First-principles data

PBEsol ΔSCF on r2SCAN+rVV10 geometries gives a surface Ru atom (bonded to H, O and 9 Ru, and to Si of the adsorbate; 1.0 Å below the adsorbate-free surface's top heavy atom; one of 2 alike) beside reacted SiH4 (split into SiH2 (on Ru) and 2 × H (on Ru)) on Ru(0001) surface with a 1/4 ML p(2×2) oxygen adlayer in hcp hollow sites (at a coverage of 0.99/nm²) (remark: its lab check passed, but had no case like this; other products may be lower) a Ru 3d5/2 core-level binding energy relative to EF (calibrated against one experimental peak) of 279.97 eV and a Ru 3d5/2 binding energy shift relative to the substrate peak of -0.02 eV.
RPBE ΔSCF on r2SCAN+rVV10 geometries predicts that a surface Ru atom (bonded to 6 Al and 4 Ru, and to Cl and Al of the adsorbate; 0.1 Å above the adsorbate-free surface's top heavy atom) beside reacted AlCl3 (split into AlCl2 (on Ru) and Cl (on Al and Ru)) on bare RuAl(110) (coverage 1.00 per nm²) (remark: its lab check passed, but had no case like this; its calibration, in a metal, may not carry over; other products may be lower) has a Ru 3d5/2 core-level binding energy relative to EF (calibrated against one experimental peak) of 278.82 eV.